Simulation summary

Compound & System & Theory & Remark & Charge state of lowest formation energy for E$_{F}$ from E$_{v}$ to E$_{c}$ of 4H-SiC [e] \\
\hline
Al on Si's site with added H near the interface of nitrided SiO2 on the polar faces of 4H-SiC & 3.1 Å into the 4H-SiC from interface 1, the Si face, (0001), of 4H-SiC against nitrided SiO2 & HSE06 & one site in one model; shallow levels aren't counted & 0.00 \\